Task: estimate the vdW-DF2 result for TaMoSe3Te in P3m1.
Answer: DOS near EF (about ±0.2 eV) 0.575 states/eV per atom

Q: What does DFT (PBEsol) give for PtAu2Zn3 in P4/mmm (on the lattice of NiAu2Zn3)?
A: The DOS near EF (about ±0.2 eV) is 0.313 states/eV per atom.

Q: What does DFT (PBEsol) give for Mo₅Ru₃ in No. 123 (at the lattice parameters of Ta₅Ru₃)?
A: The DOS near EF (about ±0.2 eV) is 1.452 states/eV per atom.

Task: estimate the DFT-LDA result for HfTe in No. 187.
Answer: DOS near EF (about ±0.2 eV) 0.117 states/eV per atom

Task: estimate the DFT (PBEsol) result for Y₃Mg₂Al in No. 123 (at the lattice parameters of Y₃Ag₂Al).
Answer: DOS near EF (about ±0.2 eV) 0.937 states/eV per atom, direction-averaged Drude plasma frequency 2.667 eV, in-plane Drude plasma frequency 2.567 eV, c-axis unscreened plasma energy 2.856 eV, orientation-averaged ρλ product 17.59 10⁻¹⁶ Ω m² and bulk resistivity × MFP, basal plane 19.11 10⁻¹⁶ Ω m²

Q: What does HSE06 hybrid DFT give for EuMn2P2 in P-3m1?
A: The DOS near EF (about ±0.2 eV) is 0.072 states/eV per atom, the spin polarisation of the electronic states near the Fermi level is -23.16 % and the largest single-site spin moment (m_max) is 7.037 Bohr magnetons.

Task: estimate the DFT (PBEsol) result for ScPtCu in I4mm.
Answer: DOS near EF (about ±0.2 eV) 0.534 states/eV per atom, mean Fermi velocity ⟨vF⟩ 4.265 10⁵ m/s, GH 38.18 GPa, VRH Young's modulus 105.2 GPa, elastic tensor component C11 157.4 GPa and elastic tensor component C12 145.6 GPa

Q: What does HSE03 give for Ti₂CuAl in No. 123?
A: The DOS near EF (about ±0.2 eV) is 1.018 states/eV per atom and the mean Fermi velocity ⟨vF⟩ is 3.059 10⁵ m/s.